When F on O's site in amorphous InGaZnO4 of low density (5.53 g/cm³) (at an O site originally bonded to Ga at 1.90 Å, In at 2.25 Å, In at 2.25 Å, In at 2.32 Å, Fermi level at the conduction band minimum, against ½F2 and ½O2) is calculated with DD-PBE0 (remark: a learned potential made the glass; not checked against measurements; one site in one model; includes a lasting rearrangement of the glass; a lower form of another sort isn't counted), the formation energy at charge -1 is 0.24 eV. When a C atom (in CH4GaO; bonded to 3 H and Ga) of the adsorbed product of the step O-GaMe2* + H2O → O-GaMe(OH)* + CH4 (earlier: GaMe3 binds at O-H and loses Me as CH4) on (101)-oriented α-cristobalite SiO₂ with a single-silanol surface concentration of 4.9 × 10¹⁴ cm⁻² (θ = 0.61 nm⁻²) is calculated with r2SCAN+rVV10 (remark: the product may have lower forms), the length of the C–H bond is 1.09 Å, the length of the C–Ga bond is 1.93 Å and the vertical offset Δz from the highest non-H atom of the pre-adsorption surface is 2.2 Å.